{"compound": "reaction Ti(CH3)2Cp2(g) + 3/2 SiH3Cl(g) → TiSi(s) + 16/7 CpH(g) + 1/2 SiHCl3(g) + 2 H2(g) + 4/7 CH4(g)", "method": "r2SCAN+rVV10//rev-vdW-DF2", "remark": "this method missed its lab check, putting depositions too far uphill", "E_elec(products) − E_elec(reactants) [eV]": 0.80, "reaction free energy at 200 °C with each gas at 1 bar [eV]": -1.07, "reaction free energy at 300 °C with each gas at 1 bar [eV]": -1.43, "reaction free energy at 400 °C with each gas at 1 bar [eV]": -1.78}
{"compound": "Mo(C6H6)2(g) + 2 SiH3CH3(g) → MoSi2(s) + 7 C2H2(g) + 5 H2(g)", "method": "rev-vdW-DF2", "remark": "this method missed its lab check, putting depositions too far uphill", "E_elec(products) − E_elec(reactants) [eV]": 15.03, "reaction free energy at 200 °C with each gas at 1 bar [eV]": 7.64, "reaction free energy at 300 °C with each gas at 1 bar [eV]": 6.32, "reaction free energy at 400 °C with each gas at 1 bar [eV]": 4.98}
{"compound": "reaction Ru(EtCp)2(g) + AlH3(N(CH3)3)(g) → RuAl(s) + 3/2 CH3CCH(g) + 23/4 C2H4(g) + HCN(g)", "method": "optB88-vdW//rev-vdW-DF2", "remark": "this method missed its lab check, putting depositions too far uphill", "E_elec(products) − E_elec(reactants) [eV]": 5.77, "reaction free energy at 200 °C with each gas at 1 bar [eV]": 0.25, "reaction free energy at 300 °C with each gas at 1 bar [eV]": -0.82, "reaction free energy at 400 °C with each gas at 1 bar [eV]": -1.88}
{"compound": "the reaction Ru(EtCp)(dmpd)(g) + 29/2 O2(g) → Ru(s) + 14 CO2(g) + 9 H2(g) + H2O(g)", "system": "dmpd: 2,4-dimethylpentadienyl", "method": "rev-vdW-DF2", "remark": "this method missed its lab check, putting depositions too far uphill", "E_elec(products) − E_elec(reactants) [eV]": -56.70, "reaction free energy at 200 °C with each gas at 1 bar [eV]": -62.59, "reaction free energy at 300 °C with each gas at 1 bar [eV]": -63.56, "reaction free energy at 400 °C with each gas at 1 bar [eV]": -64.56}
{"compound": "reaction Mo(CH2CHCH2)Cp(CO)2(g) + 23/3 O3(g) → Mo(s) + 10 CO2(g) + 5 H2O(g)", "method": "rev-vdW-DF2", "remark": "this method missed its lab check, putting depositions too far uphill", "E_elec(products) − E_elec(reactants) [eV]": -58.51, "reaction free energy at 200 °C with each gas at 1 bar [eV]": -62.18, "reaction free energy at 300 °C with each gas at 1 bar [eV]": -63.03, "reaction free energy at 400 °C with each gas at 1 bar [eV]": -63.85}
{"compound": "reaction Zr(N(CH3)2)4(g) + 3 [Al(CH3)2Cl]2(g) → ZrAl3(s) + 3 Al(CH3)Cl2(g) + 4 CH3NCH2(g) + 2 H2(g) + 9 CH3(g)", "method": "RPBE//rev-vdW-DF2", "remark": "this method missed its lab check, putting depositions too far uphill", "E_elec(products) − E_elec(reactants) [eV]": 22.11, "reaction free energy at 200 °C with each gas at 1 bar [eV]": 10.87, "reaction free energy at 300 °C with each gas at 1 bar [eV]": 8.87, "reaction free energy at 400 °C with each gas at 1 bar [eV]": 6.88}
{"compound": "the reaction Pt(CH3)2(cod)(g) + 10 NH3(g) → Pt(s) + 10 HCN(g) + 19 H2(g)", "system": "cod: 1,5-cyclooctadiene", "method": "RPBE//rev-vdW-DF2", "remark": "this method missed its lab check, putting depositions too far uphill", "E_elec(products) − E_elec(reactants) [eV]": 20.76, "reaction free energy at 200 °C with each gas at 1 bar [eV]": 4.96, "reaction free energy at 300 °C with each gas at 1 bar [eV]": 2.57, "reaction free energy at 400 °C with each gas at 1 bar [eV]": 0.12}
{"compound": "reaction Rh(C2H4)2(acac)(g) + 13/2 H2(g) → Rh(s) + 2 CO(g) + 7 CH4(g)", "system": "acac: acetylacetonate", "method": "rev-vdW-DF2", "remark": "this method missed its lab check, putting depositions too far uphill", "E_elec(products) − E_elec(reactants) [eV]": -4.59, "reaction free energy at 200 °C with each gas at 1 bar [eV]": -5.45, "reaction free energy at 300 °C with each gas at 1 bar [eV]": -5.76, "reaction free energy at 400 °C with each gas at 1 bar [eV]": -6.05}